First-principles data

compound & space group & system & method & remark & result \\
\hline
Li$_{4}$Ga$_{2}$Al$_{2}$Se$_{3}$S$_{5}$ & P1 & - & GGA-PBEsol & - & crystal density 3.043 g/cc; nearest-neighbor distance averaged over all atoms 2.337 Å; unit cell dimension a 6.559 Å; b lattice parameter 6.588 Å; cell length c 8.066 Å; mean distance d$_{avg}$ of the 4 nearest atoms from the Ga site 2.347 Å \\
potassium hexabromotellurate (K$_{2}$TeBr$_{6}$) & I4/m & - & HSE & - & crystal density 3.543 g/cc; nearest-neighbor distance averaged over all atoms 2.872 Å; unit cell dimension a 7.588 Å; cell length c 11.15 Å; first-shell ⟨d⟩ at the Br site 2.701 Å \\
LaCoSb$_{2}$ & P4/nmm & - & MACE-MPA-0 (machine-learned potential) & - & formation enthalpy -0.67 eV/atom \\
Pd$_{2}$Au$_{3}$AgIn$_{3}$ & P$\bar{6}$2m & under 5 GPa & GGA-PBEsol & - & average volume per atom 17.1 Å³ per atom \\
Fe$_{7}$Co$_{3}$PdNi$_{3}$ & P4mm & - & r²SCAN & doubtful: it relaxed to a cell whose proportions differ from the given one's by over 8% & softest optical mode frequency at q = 0 (negative if unstable) 50.60 cm⁻¹ \\
Ga4N2AsSb & P3m1 & - & MACE-MPA-0 (machine-learned potential) & - & softest optical mode frequency at q = 0 (negative if unstable) 28.50 cm⁻¹ \\
ScCoGeC & Pmc2$_{1}$ & - & DFT-LDA & - & calculated band gap 0.00 eV \\
Fe4Co4SiGe3 & P-1 & - & r²SCAN & doubtful: the cells may differ in a second way, such as a distortion that only some of them made, so their differences needn't come from the stated change & total-energy difference E − E(ordered Pm) -5.758 meV/atom \\